Calculated properties

| Formula | Symmetry | Case | Method | Remark | Specific surface energy [J/m2] |
|---|---|---|---|---|---|
| orthorhombic Ti3MoC3 | No. 63 | (001) slab, slab thickness = 4.3 Å | GGA-PBEsol | - | 1.98 |
| orthorhombic BaCaZnAs2 | No. 36 | (110) slab, slab thickness = 12.5 Å | TM | doubtful: it includes the strain energy of another functional's geometry | 1.00 |
| tetragonal Ru2IrSi3 | No. 123 | (101) slab, slab thickness = 8.4 Å | r2SCAN+SOC | doubtful: it includes the strain energy of another functional's geometry | 1.82 |
| rhombohedral Ta4Mo3 | No. 160 | (11-20) slab, slab thickness = 11.3 Å | GGA-PBEsol | - | 2.86 |
| tetragonal Sc8InS4 | No. 87 | (101) slab, slab thickness = 10.3 Å | BLYP | doubtful: it includes the strain energy of another functional's geometry | 1.00 |
| monoclinic Co2Ag2Cu | No. 12 | (001) slab, slab thickness = 16.6 Å | PET-OMat-S (machine-learned potential) | - | 1.16 |
| hexagonal Ti2Ge | No. 189 | (10-10) slab, slab thickness = 6.0 Å | r2SCAN+SOC | doubtful: it includes the strain energy of another functional's geometry | 2.32 |
| trigonal LiYCu2P2 | No. 164 | (10-10) slab, slab thickness = 10.2 Å | PET-OMAD-S (machine-learned potential) | - | 1.63 |
| trigonal Co3Pt2NiSi3 | No. 156 | (11-20) slab, slab thickness = 3.8 Å | r²SCAN | doubtful | 1.81 |
| cubic KBaSb | No. 216 | (110) slab, slab thickness = 17.3 Å | r²SCAN | - | 0.37 |
| tetragonal Y3ScAg2 | No. 123 | (110) slab, slab thickness = 5.0 Å | r²SCAN | - | 0.98 |
| orthorhombic ScZrZn2 | No. 63 | (010) slab, slab thickness = 4.7 Å | GGA-PBEsol | - | 1.53 |
| Zr2InN | Cmcm | (001) surface, 9.2 Å film | r2SCAN+SOC | doubtful: it includes the strain energy of another functional's geometry | 1.29 |
| D023 MgAg3 | No. 139 | (100) slab, slab thickness = 4.1 Å | r²SCAN | - | 1.04 |
| hexagonal LaCo2 | No. 191 | (11-20) slab, slab thickness = 9.7 Å | HISS | doubtful: it includes the strain energy of another functional's geometry | 0.41 |
| Ga2Al3PAs4 | Imm2 | (100) surface, 8.0 Å film | r2SCAN+SOC | doubtful: it includes the strain energy of another functional's geometry | 0.82 |
| hexagonal FrYO2 | No. 194 | (11-20) slab, slab thickness = 5.3 Å | HSE | - | 0.69 |
| EuHBr | P4/nmm | (100) surface, 6.1 Å film | GGA-PBEsol | - | 0.64 |
| tetragonal Cs2SCl4Br2 | No. 139 | (101) slab, slab thickness = 11.9 Å | r²SCAN | - | 0.09 |
| Sc5TiAs6 | C2/m | (010) surface, 17.0 Å film | GGA-PBEsol | - | 1.47 |
| orthorhombic CrZrTaC3 | No. 44 | (010) slab, slab thickness = 8.9 Å | GGA-PBEsol | - | 1.46 |
| tetragonal U2Pt2In | No. 136 | (100) slab, slab thickness = 7.4 Å | GGA-PBEsol | - | 1.77 |
| Ti6C2N | P42/mnm | (101) surface, 8.7 Å film | PET-OMAD-S (machine-learned potential) | - | 2.96 |
| hexagonal Ga3Bi | No. 194 | (10-10) slab, slab thickness = 5.7 Å | OFR2 | doubtful: it includes the strain energy of another functional's geometry | 0.34 |
| rhombohedral Ag4Cu | No. 166 | (10-11) slab, slab thickness = 9.8 Å | MACE-MPA-0 (machine-learned potential) | - | 0.78 |
| monoclinic BaZnIn | No. 12 | (010) slab, slab thickness = 10.0 Å | LDA | doubtful: it includes the strain energy of another functional's geometry | 0.88 |
| α-UO3 | No. 164 | (10-10) slab, slab thickness = 16.3 Å | r2SCAN+D3(BJ) | doubtful: it includes the strain energy of another functional's geometry | 0.86 |
| orthorhombic BaBi2O6 | No. 70 | (010) slab, slab thickness = 8.1 Å | r2SCAN+rVV10 | - | 0.88 |
| tetragonal Sc4PdAg3 | No. 123 | (110) slab, slab thickness = 7.1 Å | GGA-PBEsol | - | 1.30 |
| orthorhombic NiGe | No. 62 | (010) slab, slab thickness = 6.9 Å | r2SCAN+rVV10 | doubtful: it includes the strain energy of another functional's geometry | 1.86 |
| tetragonal CdSiN2 | No. 122 | (110) slab, slab thickness = 13.5 Å | HSE | - | 1.90 |
| cubic TiRhCoZn | No. 216 | (110) slab, slab thickness = 10.4 Å | r²SCAN | - | 2.36 |